Calculated properties

LAK on r2SCAN geometries run on amorphous InGaZnO4 (cooled at 3 K/ps), O atom (bonded to 1 In, 1 Ga and 2 Zn; 3.94 Å from the defect) at an O vacancy (charge 0; the missing O was bonded to 3 Ga; nearest metals Ga at 1.7 Å, Ga at 1.9 Å, Ga at 2.4 Å, Ga at 2.8 Å and Zn at 3.3 Å) (remark: such values missed their lab check; a learned potential made the glass) finished: ¹⁷O QCC (C_Q) = -2.82 MHz